* initially bare Si(111), with adatoms and rest atoms (2×2), after adsorbing 10.4 Br per nm², reaction Br(g) → Br(surface), 1.53 nm² cell: HSE06//r2SCAN+rVV10 (remark: r2SCAN+rVV10 missed its lab check on metals; a rebuilt layer, which a real surface needn't reach) mean reaction energy (from zero up to this coverage) -2.97 eV
* 4H-SiC(000-1), with one H on each top C atom, after replacing 9.2 H per nm² by F, reaction H(surface) + 1/2 F2(g) → F(surface) + 1/2 H2(g), 0.98 nm² cell: r2SCAN+rVV10 (remark: this method missed its lab check on metals; a rebuilt layer, which a real surface needn't reach; on the hexagonally stacked one of this polytype's two terraces; this coverage is unstable against its neighbours, or a lower structure was missed) mean reaction energy (from zero up to this coverage) -2.51 eV
* (0001) face of α-quartz (SiO2), originally adsorbate-free and capped by Si-O-Si bridges, with 2.8 × 10¹⁴ O atoms/cm² each replaced by 2 Cl, reaction O(surface) + 2 HCl(g) → 2 Cl(surface) + H2O(g), surface area of 1.44 nm² per cell: rev-vdW-DF2//r2SCAN+rVV10 (remark: not checked against measurements; a rebuilt layer, which a real surface needn't reach) mean reaction energy (from zero up to this coverage) -0.51 eV, mean reaction energy (from 1.4 per nm² up to this coverage) -0.96 eV
* TiSi2(C54)(001), rearranged from the bare surface, at 5.1 adsorbed F per nm², reaction HF(g) → F(surface) + 1/2 H2(g), surface area of 1.57 nm² per cell: r2SCAN+rVV10 (remark: not checked against measurements; a rebuilt layer, which a real surface needn't reach) mean reaction energy (from zero up to this coverage) -1.78 eV
* Ge(100)-(2×1):Cl (one Cl on each dimer atom) with 6.3 Cl per nm² replaced by F, reaction Cl(surface) + 1/2 F2(g) → F(surface) + 1/2 Cl2(g), surface area of 1.28 nm² per cell: rev-vdW-DF2//r2SCAN+rVV10 (remark: r2SCAN+rVV10 missed its lab check on metals) mean reaction energy (from zero up to this coverage) -1.48 eV
* initially bare Ag(100), after adsorbing 18.1 F per nm², reaction 1/2 F2(g) → F(surface), 1.33 nm² cell: rev-vdW-DF2//r2SCAN+rVV10 (remark: r2SCAN+rVV10 missed its lab check; a rebuilt layer, which a real surface needn't reach) mean reaction energy (from zero up to this coverage) -2.29 eV, mean reaction energy (from 12.0 per nm² up to this coverage) -2.19 eV
* Cl adsorbed on clean GaN(10-10), coverage 6.1 nm⁻², reaction 1/2 Cl2(g) → Cl(surface), surface area of 0.99 nm² per cell: rev-vdW-DF2//r2SCAN+rVV10 (remark: not checked against measurements; a rebuilt layer, which a real surface needn't reach) mean reaction energy (from zero up to this coverage) -1.48 eV, mean reaction energy (from 4.1 per nm² up to this coverage) -1.55 eV
* initially bare amorphous Al2O3, after replacing 0.9 O per nm² by 2 Br each, reaction O(surface) + Br2(g) → 2 Br(surface) + 1/2 O2(g), 1.11 nm² cell: r2SCAN+rVV10 (remark: not checked against measurements; a rebuilt layer, which a real surface needn't reach; one patch of a glass that a learned potential made) mean reaction energy (from zero up to this coverage) -0.71 eV
* S-covered Nb(110) at a coverage of 3.3 S atoms/nm², starting from the clean surface, reaction S(g) → S(surface), surface area of 0.92 nm² per cell: rev-vdW-DF2//r2SCAN+rVV10 (remark: r2SCAN+rVV10 missed its lab check) mean reaction energy (from zero up to this coverage) -6.61 eV